[PBEsol ΔSCF on r²SCAN+rVV10 geometries] adsorbate-free Ta (110) facet, surface Ta atom (bonded to 10 Ta, and to O of the adsorbate; level with the adsorbate-free surface's top heavy atom; one of 2 alike) beside intact adsorbed HCOOH, areal coverage of 0.81 per square nanometer: Ta 4f7/2 binding energy (referenced to the Fermi level, calibrated to one measured line) = 22.20 eV, ΔBE(Ta 4f7/2) vs. the substrate peak = 0.64 eV